| formula | space group | method | formation energy from the elements [eV per atom] |
|---|---|---|---|
| NbGaGe | Fdd2, no. 43 | r²SCAN+rVV10 | -0.37 |
| La27Ir17Zn | P1, no. 1 | r²SCAN | -0.71 |
| LaCo2GeN | Cmcm, no. 63 | r²SCAN | -0.63 |
| Ta3Ir4Al | P4/mmm, no. 123 | r²SCAN | -0.77 |
| Sr2Au3Zn5 | Ibam, no. 72 | r²SCAN | -0.48 |
| RbErHgTe3 | Cmcm, no. 63 | r²SCAN | -1.15 |
| Na3CuF6 | R-3 | r²SCAN+U+rVV10 | -2.50 |
| CoIn3 | P42/mnm | r²SCAN | -0.01 |
| LaYTe3 | Cmcm, no. 63 | HSE | -1.76 |
| PaIr3 | Pm-3m, no. 221 | r²SCAN | -0.89 |
| FeTiTaO6 | P4_2nm, no. 102 | r²SCAN+U | -2.81 |
| TaWSi | Pnma | r²SCAN | -0.39 |